compound & system & theory & remark & E_b = E_slab + E_atom − E_slab+atom [eV] \\
\hline
isolated Fe adatom on the clean, W-terminated WC(0001) surface & unreacted with the surface & RPBE & the same calculation in r2SCAN+rVV10 missed its lab check & 3.71 \\
Sb/Pt(111) (single adatom) & unreacted with the surface & DFT-PBEsol & the same calculation in r2SCAN+rVV10 missed its lab check & 5.14 \\
Mn/Mo(110) (single adatom) & unreacted with the surface & RPBE & the same calculation in r2SCAN+rVV10 missed its lab check & 2.85 \\
Zn₁ on bare wurtzite ZnO(10-10) & unreacted with the surface & r²SCAN+rVV10 & this method missed its lab check & 1.09 \\
isolated Fe adatom on the clean p(2×2) buckled-dimer Ge(100) surface & including any reaction with the surface & r²SCAN+rVV10 & this method missed its lab check; may include a change of the surface itself; an atom lies within the surface; it reacts with the surface, and a lower structure may well be missing & 4.16 \\